Calculated properties

## Ru2Al3 (space group I4/mmm, #139), free-standing 1.21 nm diameter [110] nanowire, Al22Ru15 per period, 37 atoms in total
PBEsol on rescaled r2SCAN geometries results
remark: functionals differ widely on its moments
highest atom-resolved magnetic moment: 0.37 Bohr magnetons
minimum local magnetic moment (negative if antiparallel to the largest): -0.01 Bohr magnetons
summed site magnetic moments Σm_i per 37-atom cell: 0.70 Bohr magnetons

## reaction Cu(P(CH3)3)(acac)* → Cu(acac)* + P(CH3)3* on Al-terminated θ-CuAl2(001) precovered with 2.7 CH3CH(CH2)CH3 per nm², 1.83 nm² cell, acac: acetylacetonate
harmonic transition-state theory on optB88-vdW//rev-vdW-DF2 results
remark: the same calculation in rev-vdW-DF2 missed its lab check on clean surfaces' barriers; the surface itself rearranges; a bond is so stretched that an adsorbate may be little more than its pieces; the layer rearranges into a higher form than its reference, and a lower one may exist; an adsorbed state may be short-lived; it may split as it lands; the saddle has no imaginary mode on a rigid slab; the search may have missed a lower arrangement of the layer; may be too fast, as any rise to the separated fragments isn't counted; further bonds break past the saddle
base-10 logarithm of the forward reaction rate constant in s⁻¹ at 200 °C: 3.0
base-10 logarithm of the forward reaction rate constant in s⁻¹ at 300 °C: 4.7
base-10 logarithm of the forward reaction rate constant in s⁻¹ at 400 °C: 5.8

## a-Ga-Zn-O (cation ratio Ga:Zn = 1:2), O atom (bonded to 3 Zn; to 1 Ga and 2 Zn without the defect; 1.46 Å from the defect) at interstitial H (charge -1; as a hydroxyl; nearest metals Ga at 2.4 Å, Zn at 2.5 Å, Zn at 2.5 Å, Zn at 2.7 Å and Zn at 2.7 Å)
HSE06 on r2SCAN geometries results
remark: such values missed their lab check; a learned potential made the glass; metals trap two of the electrons, and in HSE06 such forms are almost never as stable as charge +1; includes a lasting rearrangement of the glass
¹⁷O quadrupolar coupling constant C_Q: -3.22 MHz

## fluorinated (10-10) facet of wurtzite-phase ZnO carrying 11.9 F per square nanometre, ligand transfer F* + Htfac → tfac* + HF (tfac = trifluoroacetylacetonate), which hands tfac to a top Zn atom (originally bonded to 4 F and 1 O), 1.34 nm^2 surface supercell
r2SCAN+rVV10 results
remark: this method missed its lab check on barriers; a higher saddle may lie on the way; the barrier may be largely the molecule's release from another site; the surface is metastable, as it has a lower form
intrinsic activation energy (relative to the adsorbed reactant): 0.49 eV
ETS relative to the separated reactants: -0.63 eV
ETS − E_products(ads): 0.22 eV
overall activation barrier including product desorption (maximum energy increase from any state to a subsequent one): 0.72 eV

## homogeneous gas-phase protolytic reaction between WOF4 and H2O2 producing WO(OOH)F3 and HF
transition-state theory with Eckart tunneling on CCSD(T)//ωB97X-D3(BJ) results
remark: the same calculation in ωB97M-V missed its lab check on rates; its basis overbinds saddles with such heavy atoms, so the barrier is probably too low
log10 rate constant (cm3 molecule-1 s-1, 100 °C, high-P limit): -18.0
log10 rate constant (cm3 molecule-1 s-1, 200 °C, high-P limit): -17.1
log10 rate constant (cm3 molecule-1 s-1, 300 °C, high-P limit): -16.5
log10 rate constant (cm3 molecule-1 s-1, 400 °C, high-P limit): -16.1

## homogeneous gas reaction in which WHCl5 and AlH3 swap ligands to yield WH2Cl4 and AlH2Cl
ωB97M-V//ωB97X-D3(BJ) results
remark: not checked against measurements
reaction enthalpy ΔHr (298 K): -137.0 kJ/mol
ΔGr at 1 bar and 100 °C: -142.4 kJ/mol
ΔGr at 1 bar and 200 °C: -143.9 kJ/mol
ΔGr at 1 bar and 300 °C: -145.3 kJ/mol
ΔGr at 1 bar and 400 °C: -146.7 kJ/mol

## amorphous InGaZnO4 with 6.9 OH per nm², band of the O-H stretch of hydrogen-bonded OH bonded to Al and In (one mode per cell) at the reacting site before the step O-AlCl2* + H2O → O-AlCl(OH)* + HCl (earlier: AlCl3 monomer binds at O-H and loses Cl as HCl), 1.2 nm² cell
r2SCAN+rVV10 results
remark: such values missed their lab check in r2SCAN+rVV10; one small patch, and a learned potential made the glass
harmonic vibrational frequency: 3057 cm⁻¹
vibrational wavenumber in the harmonic approximation with hydrogen exchanged for deuterium: 2230 cm⁻¹

## H-Ge(110) surface with each top Ge atom singly terminated, etch step (*Ge)(*GeH)GeF2 + F2(g) → (*GeH)GeF3 + *GeF (F2 breaking the Ge-Ge back bond; once the site has reacted with 1 HF), supercell cross-section 1.36 nm²
r2SCAN+rVV10 results
ZPE correction to the reaction energy (separated reactants → product): 0.06 eV

## arsenic vacancy with 2 added fluorine atoms near the interface of Al2O3 on As-terminated GaAs(001), 0.7 Å deep in GaAs, interface 1, top As-terminated GaAs(001)/Al2O3 interface
DFT-HSE06 results
remark: one site in one model; the defect moves or rebonds away from this site
total spin magnetic moment (q = +1): 0.00 Bohr magnetons

## Ni3Si (space group Pm-3m), Ag migration by the interstitial mechanism
optB86b-vdW on r2SCAN geometries results
remark: not checked against measurements
barrier to long-range 3D migration: 1.57 eV
solution energy at the highest saddle point, relative to bulk Ag: 6.26 eV

## magnesia (MgO), complex of Na at the Mg position and Ti at the Mg position (Na_Mg–Ti_Mg), most stable configuration of each charge state
DFT-HSE06 results
remark: not checked against measurements
relaxation volume in charge state 0: 6.0 Å^3

## acid hydrolysis of the Si–O bond in the SiO2 cluster model SiF3-OSi(OH)3 by aqueous H3O⁺, 6 added explicit waters, c(etchant) = 1 mol/L, along the associative path
ωB97M-V/C-PCM//B3LYP-D4 results
remark: this method missed its lab check; probably too high, as the hydronium must stay beside the bond
ΔGRC relative to isolated reactants (T = 25 °C): 26.8 kJ/mol
Gibbs free energy of the first intermediate (adduct) relative to the separated reactants at 25 °C: 41.6 kJ/mol
ΔG‡(TS2, H transfer) measured from the separated reactants at 25 °C: 59.6 kJ/mol
Gibbs energy ΔG of the 2nd intermediate (addition complex) relative to the infinitely separated reactants at 25 °C: 58.4 kJ/mol
Gibbs free energy of TS3 (Si-O bond cleavage) relative to the separated reactants at 25 °C: 52.9 kJ/mol
ΔG of the product complex vs. separated reactants (25 °C): 56.6 kJ/mol

## aluminum nitride (AlN), complex of Hf at the Al position and Li at the Al position (Hf_Al–Li_Al), charge 0, spin 1/2, about C1 symmetry, nucleus: Hf with 5 N at 1.97 to 2.81 Å, part of the defect, 4.45 Å from the atom with the most spin
DFT-HSE06 results
remark: the isotropic part lacks core polarization
isotropic hyperfine coupling constant of ¹⁷⁷Hf: -0.42 MHz
axial part (A∥ − A_iso)/2 of the ¹⁷⁷Hf hyperfine tensor: 0.37 MHz

## one Sc atom filling a monovacancy 1.8 Å beneath the Ir(100) surface
RPBE on rescaled rev-vdW-DF2 geometries results
remark: the same calculation in rev-vdW-DF2 missed its lab check on pure metals; the real surface reconstructs, unlike this one
energy to replace one iridium atom with scandium using the elemental solids as reservoirs: -2.09 eV
impurity segregation energy, E(this site) − E(same site type 3.8 Å deep): -0.31 eV

## α-cristobalite SiO2(101) slab bearing 4.9 single silanols (≡Si-OH) per square nanometer of surface, band of the O-H stretch of OH bonded to Si (one mode per cell) at the reacting site after the step O-Ru(C5H5)* + H2O → O-Ru(OH)* + CpH (earlier: RuCp2 binds at O-H and loses Cp as CpH), supercell cross-section 1.6 nm²
rev-vdW-DF2 results
remark: such values missed their lab check in r2SCAN+rVV10; the product may have lower forms
harmonic vibrational frequency: 3675 cm⁻¹

## amorphous-phase LaAlO3, reaction Al-O + H2O → Al-OH + H-O of one molecule with one Al-O bond, single Al–O bond (1.71 Å) selected for a low-lying transition state, with the Al under attack coordinated by 4 O and the leaving O coordinated by 1 Al + 2 La, angles to the bond 128° and 130°, product state
r2SCAN+rVV10 results
remark: a learned potential made the glass; other bonds change too; the attacked bond doesn't fully break
Bader charge on the attacked Al atom: 2.50 e
net atomic charge of the leaving O from Bader analysis: -1.48 e
Bader charge q of the O from the incoming molecule: -1.44 e
q_Bader(transferred H): 0.63 e